HISS predicts that Ti₂MoAlN₂ in Imm2, No. 44 (P = 8 GPa) has a calculated bandgap energy of 0.0 eV.

PBEsol gives NaLi₂AuI₄ in I4̄2m, No. 121 (lattice parameters set to NaLi₂AgI₄ values) (remark: without LO-TO splitting) a highest phonon wavenumber at q = 0 (without LO–TO splitting) of 282 cm-1.

r2SCAN gives RbNaAg₂Se₂Te₄ in C2, No. 5 an average distance from Rb to its 16 nearest neighbors of 3.967 Å and an average distance from Na to its 16 nearest neighbors of 3.963 Å.

PBEsol+DMFT predicts that SrNi2As2 in I4/mmm has a largest lasting magnetic moment of any d shell in the paramagnetic regime of 0.078 μB, a maximum equal-time d-shell moment of 0.990 μB and a QP mass enhancement of 1.271.

OFR2 predicts that anorpiment (As2S3) in P-1 has a calculated bandgap energy of 1.7 eV. In the lab, As2S3 (monoclinic, P21/c) shows a band gap of 2.6 eV.

r2SCAN gives BaVBiO6 in P312 a unit-cell edge length a of 5.358 Å, a cell length c of 5.669 Å, a crystallographic density Dx of 5.811 g/cm3 and an average nearest-neighbor distance of 2.003 Å.

r2SCAN gives Zr₃AlC in Pm3̄m, No. 221 an atomic volume of 18 Å^3/atom.

LDA gives Ta₂CrCo in Fm3̄m, No. 225 a calculated bandgap energy of 0.0 eV.

PBEsol predicts that TaPd2Ga in P4/mmm has a bulk modulus of 199 GPa.

r2SCAN predicts that PtNi₄ in I4/m, No. 87 has an atomic volume of 12 Å^3/atom.

PBEsol gives NbRuSi in P4/nmm, No. 129 an elastic stiffness constant C33 of 402.3 GPa, an elastic stiffness constant C44 of 81.58 GPa, an orientationally averaged unscreened plasma frequency of 4.109 eV, an unscreened plasma energy in the basal plane of 4.638 eV, a ħω_p,c of 2.763 eV and an orientation-averaged ρλ product of 11.10 10⁻¹⁶ Ω m².

mTASK predicts that AuCd₂InS₄ in I4̄2m, No. 121 has an effective mass of electrons of 0.17 m_e.

PBEsol gives Cu2HgZrSe2Te2 in Fmm2 an atomic volume of 26 Å^3/atom.

LDA predicts that Ti₄GaC₂Se in P6̄m2, No. 187 has an atomic volume of 13 Å^3/atom.

PBEsol predicts that LiTlC in F4̄3m, No. 216 (remark: without LO-TO splitting) has a highest phonon wavenumber at q = 0 (without LO–TO splitting) of 328 cm-1.

rVV10 gives InBiS₃ in C2/m, No. 12 a mh* (harmonic average over directions) of 0.695 m_e.

PET-OMAD-S (machine-learned potential) gives HgSn₂Se₂Te in P3m1, No. 156 a ΔEf of -0.3 eV/atom.

r2SCAN gives AuGeBi in P3m1, No. 156 a density of states within about 0.2 eV of the Fermi energy of 0.432 states/eV per atom and an average Fermi velocity of 10.36 10⁵ m/s.

rigid-ion Morse (force field) gives rutile SnO₂ (-4.5% strain applied along the [110] axis) a strain energy per atom of 32.77 meV atom⁻¹ and a tension-positive uniaxial stress of -20.27 GPa.

r2SCAN predicts that LaAgCdSb₂ in P3m1, No. 156 (P = 3 GPa) has an atomic volume of 27 Å^3/atom.

PET-MAD-S 1.6+D3(BJ) (machine-learned potential) gives RaAlInBr₆ in R3, No. 146 a frequency of the highest optical mode at Γ in the computed cell of 370.0 cm-1 and a mixing energy relative to RaIn₂Br₆ and RaAl₂Br₆ in the R3 structure of -9.743 meV atom⁻¹.

PET-OMAD-S (machine-learned potential) predicts that B₂PSb in R3m, No. 160 has a bulk modulus of 129 GPa.

LDA+U predicts that MgCd₂ZnO₄ in R3m, No. 160 has a calculated bandgap energy of 0.1 eV.

r2SCAN gives BaSr₂Cd₂O₅ in C2/m, No. 12 an atomic volume of 16 Å^3/atom.

DD-RSH-CAM gives RbMgAgTe₂ in I4̄m2, No. 119 a calculated bandgap energy of 2.9 eV.

HSE06 predicts that Y2In2GaN5 in R-3m (-2.25% biaxial strain in the (10-10) plane, other dimensions held) (remark: without LO-TO splitting) has a highest phonon wavenumber at q = 0 (without LO–TO splitting) of 649 cm-1.

HSE06 gives GaAl₃N₂As₂ in Cm, No. 8 a ΔEf of -0.6 eV/atom.

r2SCAN predicts that In₃SbSe₂ in I4/mmm, No. 139 has an atomic volume of 26 Å^3/atom.

PBEsol predicts that InAl₄P₃As₂ in Imm2, No. 44 (biaxially strained by -3.6% in the (001) plane) has a softest optical mode frequency at q = 0 (negative if unstable) of 56.38 cm-1.

r2SCAN predicts that NaLi3Be2S4 in Cm (at 4 GPa) has an atomic volume of 15 Å^3/atom.

PBEsol predicts that Ba₂Er₂O₅ in C2/m, No. 12 has a crystallographic density Dx of 7.607 g/cm3, an average nearest-neighbor distance of 2.321 Å, a unit-cell edge length a of 12.18 Å, a cell parameter along the b axis of 4.239 Å, a cell length c of 6.987 Å and a conventional-cell β of 123.5 degrees.

r²SCAN+rVV10 predicts that Y₄FeRuNi₂ in I4/mmm, No. 139 has an atomic volume of 19 Å^3/atom.